Computed values

[HSE06] lutetium scandium boride Lu₃ScB₈ in No. 191: volume = 10.9 Å³/atom